First-principles data

1. zinc-blende gallium monoarsenide, Si_As-Si_As associate, charge -1, spin 1/2, about C2v symmetry, nucleus: Ga with 1 Si at 2.38 Å and 3 As at 2.46 to 2.48 Å, 2.38 Å from the atom with the most spin, mean of 4 alike: HSE06 (remark: probably depends on the cell's size) Voronoi spin population of the atom -0.001 electrons, l = 0 projected spin population in the atom's PAW sphere -0.002 electrons, site-projected net spin of p character (PAW sphere) -0.003 electrons, integrated d spin density inside the atomic PAW sphere 0.004 electrons